First-principles data

r2SCAN+rVV10 predicts that the reaction Mo(CO)6 → Mo(CO)5* + CO* on W(110) with a (2×1) array of threefold-coordinated O adatoms at a coverage of 0.5 ML (1.13 nm² periodic slab model) (remark: not checked against measurements) has a ΔE_r for forming the adsorbed products from the non-interacting reactants, with the surface annealed of -1.41 eV.
optB88-vdW//r2SCAN+rVV10 gives the reaction RuCp2 → Ru(C5H5)* + C5H5* (RuCp2 = bis(cyclopentadienyl)ruthenium) on (-111) facet of monoclinic HfO2 bearing 2.3 terminal and 2.3 bridging hydroxyl (OH) groups per square nanometer (1.31 nm² periodic slab model) (remark: not checked against measurements) a ΔE_r for forming the adsorbed products from the non-interacting reactants, with the surface annealed of 0.69 eV.
rev-vdW-DF2//r2SCAN+rVV10 predicts that the reaction Ru(tmm)(CO)3 → C7H5O3Ru* + H* (by C-H scission; Ru(tmm)(CO)3 = tricarbonyl(trimethylenemethane)ruthenium) on Rh (111), bare (0.99 nm² periodic slab model) (remark: not checked against measurements; its electronic state is in doubt; other bonds change too; r2SCAN+rVV10's magnetism here may be an artefact) has a ΔE_r for forming the adsorbed products from the non-interacting reactants, with the surface annealed of -3.52 eV.
r2SCAN+rVV10 predicts that the reaction Ru(tmm)(CO)3 → Ru(tmm)(CO)2* + CO* (Ru(tmm)(CO)3 = tricarbonyl(trimethylenemethane)ruthenium) at a full inhibitor layer of pinacolborane (bound by HBpin → BC6H12O2* + ½ H2; 2.5 per nm²), less one molecule per cell, on bare Ru(0001) (1.57 nm² cell) (remark: not checked against measurements) has a reaction energy from the separated reactants to the adsorbed products of -4.21 eV.
rev-vdW-DF2//r2SCAN+rVV10 gives the reaction [C4H9S]* + TiBr4 → Br* + [C4H9S]TiBr3 at a full inhibitor layer of butanethiol (bound by BuSH → C4H9S* + ½ H2; 5.6 per nm²), less one molecule per cell, on bare TiN(100) (1.78 nm² cell) (remark: not checked against measurements; in the adsorbed product the ligand only bridges to the surface; other bonds change too; the reference layer relaxed to a lower form) a reaction energy from the separated reactants to the adsorbed products of -0.03 eV.
optB88-vdW//r2SCAN+rVV10 gives the reaction HfCp2Me2 → HfC6H8* + C5H5* + CH3* (in which further bonds part too; HfCp2Me2 = bis(cyclopentadienyl)dimethylhafnium) on bare Mo(110) (1.12 nm² cell) (remark: not checked against measurements; other bonds change too) a ΔE_r for forming the adsorbed products from the non-interacting reactants, with the surface annealed of -2.98 eV.
HSE06-D3(BJ)//r2SCAN+rVV10 predicts that the reaction F* + MoOCl4 → Cl* + MoOFCl3 on amorphous SiO2 with 4.1 × 10¹⁴ F atoms/cm² (1.45 nm² periodic slab model) (remark: not checked against measurements; one patch of a glass that a learned potential made; the slab has a lower form) has a reaction energy from the separated reactants to the adsorbed products of -0.03 eV, a reaction energy from the separated reactants to the separated products of 0.43 eV and a product desorption energy of 0.46 eV.
rev-vdW-DF2//r2SCAN+rVV10 gives the reaction Ru(tmm)(CO)3 → Ru(tmm)(CO)2* + CO (Ru(tmm)(CO)3 = tricarbonyl(trimethylenemethane)ruthenium) at a full inhibitor layer of butanethiol (bound by BuSH + OH* → C4H9S* + H2O; 4.1 per nm²), less one molecule per cell, on native oxide of molybdenum, modeled as amorphous MoO3 with 4.1 OH per nm² (1.46 nm² periodic slab model) (remark: not checked against measurements; one patch of a glass that a learned potential made) a reaction energy from the separated reactants to the adsorbed products of 1.15 eV and a reaction energy from the separated reactants to the separated products of 1.33 eV.
r2SCAN+rVV10 predicts that the reaction [C6H5O3P]H* + MoCl5 → [C6H5O3P]MoCl4* + HCl at a full inhibitor layer of phenylphosphonic acid (bound by PhPO3H2 + OH* → PC6H6O3* + H2O; 3.6 per nm²), less one molecule per cell, on amorphous Al2O3 with 7.2 OH per nm² (1.11 nm² cell) (remark: not checked against measurements; one patch of a glass that a learned potential made; the reference layer relaxed to a lower form; the slab has a lower form) has a reaction energy from the separated reactants to the separated products of -0.15 eV.
optB88-vdW//r2SCAN+rVV10 predicts that the reaction CCTBA → Co2(CO)5(C6H10)* + CO* (CCTBA = dicobalt hexacarbonyl tert-butylacetylene) at a full inhibitor layer of aniline (bound by aniline → C6H6N* + ½ H2; 5.4 per nm²), less one molecule per cell, on Cu (111), bare (1.48 nm² periodic slab model) (remark: not checked against measurements; a product has no bond to the surface, and might desorb; a surface atom is drawn up, over an unknown barrier) has a reaction energy from the separated reactants to the adsorbed products of 0.85 eV.
HSE06-D3(BJ)//r2SCAN+rVV10 with a ωB97M-V cluster correction gives the reaction Si-H* + RuO4 → Si-(RuO4·H)* on H/Si(110) (1 H on each first-layer Si) (1.25 nm² periodic slab model) (remark: not checked against measurements) a reaction energy from the separated reactants to the adsorbed products of -4.20 eV.
rev-vdW-DF2//r2SCAN+rVV10 gives the reaction Ru(tmm)(CO)3 → Ru(tmm)(CO)2* + CO (Ru(tmm)(CO)3 = tricarbonyl(trimethylenemethane)ruthenium) at a full inhibitor layer of butylphosphonic acid (bound by BuPO3H2 → PC4H10O3* + H*; 2.8 per nm²), less one molecule per cell, on wurtzite-type CoO(0001) surface with a bridging OH coverage of 5.7 nm⁻² (model of the native oxide of Co) (1.40 nm² periodic slab model) (remark: not checked against measurements; a product has no bond to the surface, and might desorb; this method nearly closes the oxide's gap) a reaction energy from the separated reactants to the adsorbed products of 0.03 eV.
rev-vdW-DF2//r2SCAN+rVV10 gives the reaction O-H* + Hf(NMe2)4 → O-Hf(NMe2)3* + HNMe2 (Hf(NMe2)4 = tetrakis(dimethylamido)hafnium) at a full inhibitor layer of butylphosphonic acid (bound by BuPO3H2 + OH* → PC4H10O3* + H2O; 1.4 per nm²), less one molecule per cell, on a-WO3 surface (4.1 OH nm⁻²) representing the native oxide of tungsten (1.46 nm² periodic slab model) (remark: not checked against measurements; may be too low, as electrons probably enter the slab's coarsely sampled conduction band; one patch of a glass that a learned potential made) a reaction energy from the separated reactants to the adsorbed products of -2.11 eV and a reaction energy from the separated reactants to the separated products of -1.58 eV.
r2SCAN+rVV10 gives the reaction C4H7O* → C3H7* + CO* at a full inhibitor layer of butanal (bound by butanal → C4H7O* + ½ H2; 6.1 per nm²) on bare Co(0001) (1.47 nm² cell) (remark: this method missed its lab check on layers' densities and losses; the products may lie far above their lowest places) a ΔE_r (products adsorbed on the surface) of 0.52 eV.
optB88-vdW//r2SCAN+rVV10 gives the reaction MoO2Cl2 → MoO2Cl* + Cl* at a full inhibitor layer of (dimethylamino)trimethylsilane (bound by SiMe3(NMe2) → SiC5H14N* + ½ H2; 1.9 per nm²) on distorted bare cubic TaN(100) surface (1.54 nm² periodic slab model) (remark: not checked against measurements; its electronic state is in doubt; the ideal slab's distortion is peculiar to this cell) a reaction energy from the separated reactants to the adsorbed products of -5.54 eV.
optB88-vdW//r2SCAN+rVV10 predicts that the reaction N-H* + Hf(NMe2)4 → N-Hf(NMe2)3* + HNMe2 (Hf(NMe2)4 = tetrakis(dimethylamido)hafnium) on β-Si3N4(0001) with 6.0 Si-H and 6.0 NH per nm² (1.50 nm² cell) (remark: not checked against measurements) has a reaction energy from the separated reactants to the separated products of -0.32 eV and a reaction energy including product desorption, relative to the separated reactants, with the surface annealed of -0.67 eV.